Calculated properties

Task: estimate the ωB97M-V//ωB97X-D3(BJ) result for gaseous AuBr3 (name: gold tribromide).
Answer: energy change on structural relaxation of the anion after vertical electron attachment -0.33 eV

Q: What does r2SCAN on r2SCAN+rVV10 geometries give for intact adsorbed TiCl4 on bare amorphous InGaZnO4 (coverage 0.86 per nm²) (remark: one small patch, and a learned potential made the glass)?
A: The adsorption-induced vacuum level shift ΔE_vac (relative to the surface without adsorbate) is 0.25 eV.

Q: What does DFT (PBEsol) give for monoclinic (P21/c) Hf0.5Zr0.5O2 with Sn on 6.25% of the cation sites (clamped to the polar phase's (001) plane at -2% biaxial strain, in its own lowest orientation, one quasi-random Hf15Zr15Sn2O64 cell) (remark: not checked against measurements)?
A: The mean static dielectric constant at fixed strain is 18.4, the static ε^S33 in the film frame, long axis along the normal and twofold axis in the plane is 15.7, the average high-frequency dielectric constant ε∞ is 5.15, the lowest principal low-frequency permittivity at constant strain, electronic plus ionic is 15.4, the intermediate principal component of the static permittivity tensor (clamped) is 19.4 and the maximum principal value of the clamped static dielectric tensor (constant strain) is 20.5.

Task: estimate the PBEsol on rescaled r2SCAN geometries result for cleavage fracture on (111) planes in NiAl (space group #221) (4.05 Å × 7.01 Å simulation cell, separated along a stepped cut) (remark: not checked against measurements).
Answer: relaxed cleavage energy (sum over both faces, most stable structure found in r2SCAN) 4.33 J m-2

Task: estimate the r2SCAN+rVV10 result for the etch step (*O)3SiF + COF2(g) → (*O)2SiF2 + *OCOF (COF2 breaking the Si-O back bond) on amorphous SiO2 with a surface OH density of 4.1 nm⁻² (cleavage of the 1.63 Å bond of the Si initially coordinated by F at 1.58 Å and O at 1.60, 1.61 and 1.63 Å, cell area 1.45 nm²) (remark: one patch of a glass that a learned potential made; one site of one small amorphous model; the reference surface relaxed to a lower form; the surface is metastable, as it has a lower form).
Answer: pre-reaction highest occupied energy level of the slab with respect to vacuum -8.31 eV, pre-reaction lowest unoccupied energy level of the slab with respect to vacuum -2.10 eV and Δμ⊥ per cell (initial surface → TS, outward positive) 0.19 e Å

Task: estimate the r2SCAN + one-dimensional multiphonon theory with HSE06 coupling result for interstitial H in zinc-blende SiGe (space group F-43m) (an ordered alloy, net spin 1 μB at charge 0 and 0 μB at charge -1) (remark: one charge is never the lowest (negative U); depends on the cell's size; from an extrapolated curve; near or past the s-wave limit, so it only shows fast capture; depends on where the coupling is taken; such values missed their lab check badly, and real capture can be far faster).
Answer: σp(T = 300 K) for direct multiphonon capture of a hole at a defect of charge -1 4.5e-13 cm²

Task: estimate the r2SCAN on r2SCAN+rVV10 geometries result for an I atom (in I3Ti; bonded to Ti, and to 3 Ru of the surface; one of 3 alike) of reacted TiI4 (split into I3Ti (on Ru) and I (on Ru)) on uncovered (0001) face of ruthenium (θ = 0.99 nm⁻²) (remark: other products may be lower).
Answer: ground-state q_Bader(I) -0.35 e, QTAIM charge of I in the presence of the core hole, including the hole's charge -0.04 e, screening electrons gained by the adsorbate with the core hole (Bader count, which overstates charge transfer) 0.81 and peak-to-peak variation of the initial-state iodine 3d5/2 shift among like atoms 0.07 eV

Task: estimate the ωB97M-V//r2SCAN+rVV10 result for the reaction SiH2CH3* + H* → SiH2* + CH4(g) (elimination from an adsorbed fragment; the group's CH3 leaves with the other site's H) at neighbouring atoms of two dimers in one row (Si-SiH2CH3 and Si-H) on otherwise hydrogen-terminated Si(001) 2x1 surface (2.36 nm² supercell) (remark: not checked against measurements).
Answer: Ea 3.07 eV

Task: estimate the scalar-relativistic r2SCAN result for a pair of neutral Ar and Cr atoms in vacuum (spin-polarized (unrestricted), lowest state found).
Answer: ⟨S**2⟩ at r = 1.1 Å 6.01, ⟨S**2⟩ at r = 1.2 Å 6.01, ⟨S**2⟩ at r = 1.3 Å 6.02, ⟨S**2⟩ at r = 1.4 Å 6.02, ⟨S**2⟩ at r = 1.5 Å 6.04 and ⟨S**2⟩ at r = 1.6 Å 6.10

Task: estimate the DFT (PBEsol) result for Ni on the Al site at the coincidence interface between NiAl(110) and Si-terminated 3C-SiC(111) (Γ = 1/1.16 nm⁻² (antisite atoms), 10:14 surface-cell registry, azimuthal rotation 10.9°, SiC strained 1.4% and -0.6%) (remark: the same calculation in r2SCAN missed its lab check; an idealized interface, with no sites tried inside the SiC).
Answer: Rice–Wang ΔW_sep per antisite atom (NiAl fracture surface, < 0 embrittling) 0.35 eV

Task: estimate the r2SCAN+rVV10//rev-vdW-DF2 result for the reaction Ti(CH3)2Cp2(g) + 2 SiH4(g) → TiSi2(s) + 6 C2H4(g) (remark: this method missed its lab check, putting depositions too far uphill).
Answer: electronic reaction energy ΔEr 0.92 eV, free energy of reaction, ΔGr, at 200 °C and a partial pressure of 1 bar for each gas -1.13 eV, free energy of reaction, ΔGr, at 300 °C and a partial pressure of 1 bar for each gas -1.63 eV and free energy of reaction, ΔGr, at 400 °C and a partial pressure of 1 bar for each gas -2.12 eV

Task: estimate the HSE06 on r2SCAN geometries result for Al-doped ZnO (P63mc, 6.25% of Zn sites substituted, 2.6×10²¹ cm⁻³) (periodically repeated neutral dopants, lattice constants fixed at the undoped r2SCAN values, no SOC) (remark: this method missed its lab check).
Answer: BM shift (undoped host, RBA, same electron density n) 1.999 eV, m*e,opt of the undoped host in the RBA at matched carrier density 0.550 m_0 and bare plasma energy for the same number of electrons in the rigid bands of the undoped host 2.57 eV

Task: estimate the r2SCAN+rVV10 result for free-standing 2H-WSe2 monolayer with P at the Se site (remark: a lower bound, as the guest's own compounds aren't counted; not checked against measurements).
Answer: formation energy in the neutral charge state in the W-rich limit, with P referenced to black P 0.69 eV and formation energy in the neutral charge state in the Se-rich limit, with P referenced to black P 1.50 eV

Q: What does r2SCAN+rVV10 + spin-orbit coupling give for interstitial sulfur within the layer of free-standing single-layer 2H-MoS2 (remark: the same atoms are lower as another defect; such values missed their lab check)?
A: The double donor level (2+/+) above Ev is -0.26 eV, the double donor level (2+/+) below Ec is 1.99 eV, the charge-state transition energy E(+2/+1) on the absolute vacuum scale is -6.38 eV, the donor level (+/0) above Ev is 0.39 eV, the donor level (+/0) below Ec is 1.34 eV and the charge-state transition energy E(+1/0) on the absolute vacuum scale is -5.73 eV.

Q: What does r2SCAN meta-GGA give for a Zn atom (bonded to 4 O; 3.78 Å from the defect) at an O vacancy holding two H (charge 0; as two H on metals; the missing O was bonded to 1 In, 2 Ga and 1 Zn; nearest metals Zn at 1.9 Å, Ga at 2.0 Å, In at 2.2 Å, Ga at 3.0 Å and Ga at 3.2 Å) in amorphous oxide with a metal composition of In:Ga:Zn = 1:2:1 (remark: such values missed their lab check; a learned potential made the glass; includes a lasting rearrangement of the glass)?
A: The zinc-67 quadrupolar coupling C_Q is -11.2 MHz and the asymmetry parameter η of the electric field gradient tensor is 0.43.

Q: What does rev-vdW-DF2 on r2SCAN+rVV10 geometries give for an isolated N atom on a suspended pristine bilayer of hexagonal SiO2 (remark: r2SCAN+rVV10 missed the one such barrier measured; the atom probably desorbs more easily than it passes; partly strain, at r2SCAN+rVV10's lattice constant)?
A: The barrier to cross the sheet from the site where it first adsorbs is 0.30 eV.

Task: estimate the r2SCAN meta-GGA result for an O atom (bonded to 2 In and 1 Ga; 3.60 Å from the defect) at interstitial H (charge -1; as a hydroxyl; nearest metals Ga at 2.3 Å, In at 2.6 Å, In at 2.7 Å, Ga at 2.7 Å and In at 2.9 Å) in amorphous In-Ga-Zn oxide (In:Ga:Zn = 2:2:1) (remark: such values missed their lab check; a learned potential made the glass; the structure isn't a minimum in HSE06; metals trap two of the electrons, and in HSE06 such forms are almost never as stable as charge +1; the sign means little, as η is near 1).
Answer: ¹⁷O QCC (C_Q) 2.85 MHz and asymmetry parameter η of the electric field gradient tensor 0.91

Q: What does transition-state theory on r2SCAN+rVV10 give for the reaction CoCp2 → C10H9Co* + H* (by C-H scission; CoCp2 = bis(cyclopentadienyl)cobalt) at a full inhibitor layer of acetylacetone (enol) (bound by Hacac → C5H7O2* + ½ H2; 2.7 per nm²), less one molecule per cell, on clean (111) facet of Cu (A = 1.48 nm², P = 10 Pa) (remark: not checked against measurements; assumes that the H is carried off; the inhibitors move aside, over an unknown barrier; with estimated vibrations)?
A: The log10 of the net rate per site in s⁻¹ at 150 °C, ignoring competing reactions is -2.0, the log10 of the net rate per site in s⁻¹ at 250 °C, ignoring competing reactions is -1.9 and the log10 of the net rate per site in s⁻¹ at 350 °C, ignoring competing reactions is -1.8.

Q: What does r2SCAN meta-GGA give for the Ir-rich (1 1 1) antiphase boundary with displacement vector 1/2[1 -1 1] in CsCl-type IrAl (remark: not checked against measurements)?
A: The γ_APB, Δμ_Al = 0 relative to elemental Al is 3.223 J m-2.

Task: estimate the HSE06 hybrid DFT result for arsenic at an interstitial site in zinc blende AlP (μi = μi(pure element) for every species) (remark: a lower state may be missing; not checked against measurements).
Answer: ΔHf (EF = E_VBM + Eg/2) 3.86 eV, defect charge state q (EF at midgap) 1 e, defect formation energy at the valence band maximum (q = +1) 2.72 eV, defect formation energy at the valence band maximum (q = 0) 4.05 eV and defect formation energy at the valence band maximum (q = -1) 5.47 eV

Task: estimate the HSE06 hybrid DFT result for C on O's site next to a vacancy of O in HfZrO4 (space group Pc) (polar orthorhombic phase, Hf and Zr in alternate (001) planes, charge +1, spin 1/2, on the O site with 2 Hf and 2 Zr at a mean 2.19 Å and the O site with 2 Hf and 2 Zr at a mean 2.19 Å, about C1 symmetry, nucleus: Hf with 5 O at 2.04 to 2.20 Å and 1 C at 2.19 Å, 2.19 Å from the atom with the most spin) (remark: this charge is never the stable one; the isotropic part lacks core polarization).
Answer: isotropic component of the ¹⁷⁷Hf hyperfine tensor -22.0 MHz and ¹⁷⁷Hf dipolar HFC A_dip (A∥ = A_iso + 2A_dip) 0.94 MHz

Task: estimate the PBEsol (partly with r2SCAN force constants) + T-matrix and Boltzmann transport result for a vacancy on Ga's site in wurtzite GaN (space group P63mc) (charge -3, no free-carrier scattering, 1e20 defects/cm³, averaged over directions) (remark: the same calculation in r2SCAN missed its lab check on dopants that give free carriers; the defect's scattering is probably a little low; a lower structure may have been missed; this charge state may not be the stable one).
Answer: κph at T = 200 K 118 W/m-K, κph at T = 400 K 67.6 W/m-K and κph at T = 600 K 49.8 W/m-K

Q: What does PBEsol on HSE06 geometries give for a defect pair of hydrogen at an interstitial site and hydrogen at an interstitial site in monoclinic HfO2 (charge -1, spin 1/2, about Ci symmetry, nucleus: Hf with 7 O at 2.05 to 2.25 Å, 4.62 Å from the atom with the most spin, mean of 2 alike) (remark: this charge is never the stable one)?
A: The N↑ − N↓ in the atom's Voronoi cell is 0.010 electrons.

Task: estimate the HSE06 hybrid DFT result for a C vacancy near the interface of SiO2 on the polar faces of 4H-SiC (1.3 Å into the 4H-SiC from interface 1, the Si face, (0001), of 4H-SiC against SiO2, at a site bonded to 4 Si) (remark: one site in one model; a metastable level; this method missed its lab check).
Answer: -1/-2 CTL referenced to the 4H-SiC VBM 2.72 eV, thermodynamic charge-transition level ε(-1/-2) below the conduction-band minimum of 4H-SiC 0.42 eV, Et − Ev (-1/-2), a-SiO2 4.88 eV and depth of the (-1/-2) defect level below the conduction band edge of amorphous SiO2 2.59 eV

Q: What does DFT (PBEsol) give for tetragonal (P42/nmc) ZrO2 (stress-free) (remark: the same calculation in r2SCAN+rVV10 missed its lab check)?
A: The mean static dielectric constant at fixed strain is 51.5, the lowest principal low-frequency permittivity at constant strain, electronic plus ionic is 19.5, the intermediate principal component of the static permittivity tensor (clamped) is 66.8 and the maximum principal value of the clamped static dielectric tensor (constant strain) is 68.3.

Task: estimate the PBE0-D3(BJ)/SMD//B3LYP-D4 with no outer waters result for the aqueous conversion of [Fe(C6H4N3)(H2O)5]⁺ (octahedral, quintet, ligand bound by 1 ring N) to [Fe(C6H4N3)(H2O)4]⁺ (trigonal bipyramidal, quintet, ligand bound by 1 ring N) (balanced by liquid water; ligand, in any protonation state: benzotriazole) (remark: not checked against measurements).
Answer: standard Gibbs energy change at 25 °C 4.4 kJ/mol

Task: estimate the rev-vdW-DF2 result for the reaction CCCC* → CCC* + C* on the Si-terminated tetragonal MoSi2(112) surface (remark: this method missed its lab check).
Answer: activation energy from the adsorbed reactant 1.82 eV

Task: estimate the r2SCAN meta-GGA result for a freestanding [100]-oriented nanowire, 1.64 nm in diameter, of TaAs (space group #109) (Ta21As21 per period, 42 atoms in total) (remark: not checked against measurements; partly reconstructed from the ideal cut; magnetic here, unlike the bulk, perhaps spuriously).
Answer: formation energy per atom relative to the parent bulk crystal at 0 K 0.546 eV atom⁻¹ and excess energy per unit nominal surface area at 0 K 2.07 J m-2

Task: estimate the RPBE//r2SCAN+rVV10 result for the reaction C (second layer) + Si (top layer) → C (top layer) + Si (second layer) (direct exchange between the top two layers; the two bonded atoms swap places directly, with no adatom or vacancy to help) on clean Si(001)-2×1 (2.36 nm² cell) (remark: not checked against measurements; a bare dimer is flat rather than buckled in some state; a structure isn't fully relaxed; its electronic state is in doubt).
Answer: reaction barrier starting from an intermediate, E_act 1.87 eV, activation energy of the reverse reaction starting from an intermediate 2.24 eV and overall activation energy, largest rise from any state to a later one 1.89 eV

Task: estimate the transition-state theory on rev-vdW-DF2//r2SCAN+rVV10 result for the reaction N-H* + Hf(OtBu)4 → N-Hf(OtBu)3* + tBuOH (Hf(OtBu)4 = tetrakis(tert-butoxo)hafnium) at a full inhibitor layer of acetic acid (bound by AcOH + NH2* → C2H3O2* + NH3; 4.3 per nm²) on NH2/NH-terminated amorphous Si3N4 (4.3 NH2/nm², 4.3 NH/nm²) (A = 1.16 nm², P = 10 Pa) (remark: not checked against measurements; from a constrained structure, not a true saddle; its edge-sharing tetrahedra may be unusually reactive; one patch of a glass that a learned potential made; the slab has a lower form; with estimated vibrations).
Answer: log10 of the reaction probability at 250 °C -30.0

Task: estimate the rev-vdW-DF2//r2SCAN+rVV10 result for the reaction O-[C4H12NSi]* + MoCl5 → O-MoCl4* + [C4H12NSi]Cl at a full inhibitor layer of bis(dimethylamino)dimethylsilane (bound by SiMe2(NMe2)2 + H* → SiC4H12N* + C2H7N; 3.1 per nm²), less one molecule per cell, on amorphous Ta2O5 with 4.7 OH/nm² (surface cell area 1.27 nm²) (remark: not checked against measurements; an unconfirmed saddle; one patch of a glass that a learned potential made; other bonds change too; the adsorbed precursor is ionized, so this holds only at about one per cell; the slab has a lower form).
Answer: transition-state energy relative to the adsorbed state 1.64 eV

Task: estimate the r2SCAN + Boltzmann transport with a constant mean free path result for Ca3Ir4Ge4 (space group #217) (r2SCAN-optimized geometry) (remark: not checked against measurements).
Answer: Δρ⊥/ρ0 (orbital, averaged over three axes, Bλ = 100 T·nm) 2.4 %, Δρ⊥/ρ0 (orbital, averaged over three axes, Bλ = 1000 T·nm) 65 %, orbital Δρ/ρ (B ∥ I, three-axis average, Bℓ = 100 T nm) 1.5 % and orbital Δρ/ρ (B ∥ I, three-axis average, Bℓ = 1000 T nm) 29 %